Calculated properties

Formula, Space group, Case, Theory, Calculated band gap [eV], experimental value
ordered In₀.₂Ga₀.₈P₀.₄Sb₀.₆, R3m, -, LDA, 0.00, -
yttrium scandium aluminum nitride YSc₃AlN₅, Cm, -, PBE, 0.28, -
8H-carborundum, -, -, HSE06+D4, 2.67, "band gap 2.86 eV (8H, indirect, exciton gap)"
magnesium gallium vanadium phosphide Mg₂GaVP₄, I4̄, -1% (100) biaxial strain, r2SCAN, 0.22, -